Computed values

Ba₂GaSbO₆ (Fm3̄m) by DFT-LDA → bulk elastic modulus 174 GPa
ordered Mg₀.₅Cd₀.₅S (R3m), -0.5% uniaxial strain along [0001] by r2SCAN meta-GGA → lowest ω_opt(Γ) (< 0 if imaginary) 61.29 cm⁻¹, mean κ_lat (T = 300 K) 13.11 W/mK, κ_lat ⊥ c at room temperature 14.96 W/mK, lattice contribution to the c-axis thermal conductivity at room temperature 9.432 W/mK, directionally averaged lattice thermal conductivity at room temperature without isotope scattering 13.66 W/mK
ordered ZnZr₀.₅Ti₀.₅N₂ (P2/m) by PET-MAD-S 1.6 (machine-learned potential) → Debye temperature from elastic wave velocities 561.0 K
RuWN (Imma) by DFT-LDA → average DOS within approximately ±0.2 eV of the Fermi level 0.637 states/eV per atom